We ran rev-vdW-DF2 on AlAuS2 (P4_2/m) and found that its directionally averaged hole effective mass (harmonic mean) is 0.763 mₑ, its G_VRH is 9.29 GPa, its Hill Young's modulus E_H is 23.44 GPa, its energy difference ΔE with respect to the R-3m phase is 106.0 meV/atom and its Poisson's ratio (Hill) is 0.261.